pseudomorphic Rh on Ir(111), 3 monolayers; r²SCAN+rVV10; work function Φ 5.20 eV; nearest-neighbor distance from the first layer to substrate Ir 2.70 Å; average Bader charge of the first-layer atoms 0.04 e; magnitude of the Hirshfeld spin population N↑ − N↓ per atom in the top layer 0.35 μB; surface-layer d-band centre with respect to the Fermi level -1.87 eV
amorphous InGaO_x (In/Ga = 1/1), O atom (bonded to 2 In and 2 Ga; to 1 In and 2 Ga without the defect; 3.11 Å from the defect) at an O vacancy (charge +2; the missing O was bonded to 1 In and 3 Ga; nearest metals In at 2.0 Å, Ga at 2.3 Å, Ga at 2.5 Å, Ga at 2.6 Å and Ga at 2.9 Å); LAK on r²SCAN geometries (remark: such values missed their lab check; a learned potential made the glass); C_Q (e²qQ/h) of ¹⁷O -1.24 MHz
BN [F-43m], interstitial N, charge +1, spin 1, about D2d symmetry, nucleus: B with 4 N at 1.54 to 1.57 Å, 3.6 Å from the atom with the most spin, mean of 8 alike; DD-PBE0 on HSE06 geometries; ¹¹B Fermi contact term A_iso 2.84 MHz; ¹¹B anisotropic hyperfine constant b (A∥ = a + 2b) 0.74 MHz; CQ(¹¹B) -0.21 MHz; Voronoi atomic spin population ρ 0.008 electrons
diamond cubic Si [Fd-3m], vanadium (V, which isn't a vacancy) on Si's site, net spin 1 μB at charge 0 and 2 μB at charge -1; r²SCAN (remark: the spin is unsure; such values missed their lab check); emission FWHM at 0 K for electron capture in charge state 0 0.07 eV
organosilicate glass (SiCOH) with one methyl group to each Si (modelled as Si22C22O33H66), reaction Si-O + HBr → Si-Br + H-O of one molecule with one Si-O bond, at one 1.63 Å bond picked as typical, with the attacked Si bonded to 3 O and 1 C, and the leaving O to 2 Si at an angle of 148° to the bond, with the molecule beside it, before it reacts; r²SCAN+rVV10 (remark: the glass is a bond-switching model); QTAIM charge of the attacked Si center 3.15 e; q_Bader(leaving O) -1.65 e; partial charge (Bader) on the molecule's Br -0.26 e; atoms-in-molecules (AIM) net charge of the transferred hydrogen 0.25 e
O-vacancy defect near the Hf0.5Zr0.5O2(100) (orthorhombic)/SiO2 (amorphous) interface, 3.0 Å into the amorphous SiO2 from interface 1, at a site bonded to 2 Si; HSE (remark: one site in one model; this method missed its lab check); Fermi energy, from the orthorhombic Hf0.5Zr0.5O2 VBM, at which charge states +2 and 0 are equally stable 2.36 eV; transition level below conduction band of orthorhombic Hf0.5Zr0.5O2 (+2/0) 3.21 eV; (+2/0) charge transition level above the VBM of amorphous SiO2 2.85 eV; thermodynamic transition level (+2/0), energy below the conduction band minimum of amorphous SiO2 4.62 eV
a-Al2O3 with an OH site density of 7.2 sites/nm², reaction O-H* + MoO2Cl2 → O-MoO2Cl* + HCl at a full inhibitor layer of trichloro(propyl)silane (bound by Si(nPr)Cl3 + H* → SiC3H7Cl2* + HCl; 2.7 per nm²), less one molecule per cell,, 1.11 nm² cell, gas at 10 Pa; transition-state theory on ωB97M-V//r²SCAN+rVV10 (remark: not checked against measurements; a higher saddle may lie on the way; one patch of a glass that a learned potential made; the slab has a lower form; with estimated vibrations); Arrhenius activation energy of the surface reaction starting from the adsorbed state at 400 °C 0.87 eV; log10 of the forward rate constant from the adsorbed state (s⁻¹) at 400 °C 6.7; log10(k_−1/s⁻¹) for the reverse step at 400 °C 8.3; log10 of the fraction of impinging molecules that react at 400 °C -3.1
180° domain wall on the (10-10) plane in wurtzite AlP, the zigzag inversion boundary IDB*; LDA on r²SCAN+rVV10 geometries (remark: not checked against measurements); domain wall energy 207.6 mJ/m²; DW migration barrier (whole wall, one step) 427.2 mJ/m²
the gas-phase dissociative electron attachment e⁻ + SiEt2 → SiEt⁻ + C2H5; r²SCAN-D4//ωB97X-D3(BJ) (remark: not checked against measurements); minimum energy thermochemically required for the reaction at 0 K 1.63 eV
two-atom system of uncharged Ge and Tc in free space, lowest electronic state found, relative to the separate atoms; scalar-relativistic LDA (remark: not checked against measurements); interatomic potential energy U(r) at r = 0.7 Å 621.4 eV; interatomic potential energy U(r) at r = 0.8 Å 372.8 eV; interatomic potential energy U(r) at r = 0.9 Å 232.4 eV; interatomic potential energy U(r) at r = 1 Å 146.5 eV; interatomic potential energy U(r) at r = 1.1 Å 92.34 eV; interatomic potential energy U(r) at r = 1.2 Å 57.94 eV
gallium oxide (Ga2O3) [C2/m], β-gallia-type structure, axes b < c < a, β = 104°, in tension along [010], other stresses relaxed; r²SCAN (remark: past the first instability in r2SCAN); elastic strain energy per atom under a tensile strain of 10% 72.0 meV atom⁻¹; elastic strain energy per atom under a tensile strain of 12.5% 105.4 meV atom⁻¹; elastic strain energy per atom under a tensile strain of 15% 141.5 meV atom⁻¹; elastic strain energy per atom under a tensile strain of 17.5% 178.6 meV atom⁻¹; elastic strain energy per atom under a tensile strain of 18.8% 197.0 meV atom⁻¹; elastic strain energy per atom under a tensile strain of 20% 214.6 meV atom⁻¹
InGaZnO4 (amorphous, low density, 4.75 g/cm³), O atom (neighbours Ga at 1.85 Å (which has 4 O), Zn at 1.96 Å (4 O), In at 2.04 Å (5 O)), defect-free, quenched sample 4, 1 eV broadening, energy scale calibrated to ZnO's measured peak; LAK with a full core hole on r²SCAN geometries (remark: not checked against measurements; a learned potential made the glass); O K-edge XAS cross section at the maximum of the sole peak 1.06 Mb